Simulation summary

compound; space group; case; functional; remark; result
bixbyite In2O3; Ia-3; Mg-Hf pair (Mg_In–Hf_In), charge 0, on the In site with 6 O at 2.13 to 2.23 Å and the In site with 6 O at 2.18 Å; r²SCAN; -; "Bader effective charge of an individual O atom at a distance of 3.6 Å from the defect center -1.32 e; Bader effective charge of an individual In atom at a distance of 4.3 Å from the defect center 1.92 e; Bader effective charge of an individual In atom at a distance of 4.4 Å from the defect center 1.92 e; Bader effective charge of an individual In atom at a distance of 4.9 Å from the defect center 1.92 e"
C; Fd-3m; C vacancy at the Frank partial of interstitial type, Burgers vector 1/3⟨111⟩, line along ⟨110⟩, fault plane (111), core structure: 5/7 ring, with every atom fourfold, one defect per 10.1 Å of line; HSE06 on r²SCAN geometries; not checked against measurements; "most stable charge state at the dislocation core with the Fermi level at mid-gap 0.00 e; lowest-formation-energy charge state in the bulk crystal, EF at midgap -1 e; charge transition level ε(0/-1) at the dislocation core, relative to the bulk VBM 3.62 eV; Fermi level above the bulk VBM at which the defect in the bulk changes between charge states +2 and +1 0.24 eV; Fermi level above the bulk VBM at which the defect in the bulk changes between charge states +1 and 0 0.75 eV; Fermi level above the bulk VBM at which the defect in the bulk changes between charge states 0 and -1 2.27 eV"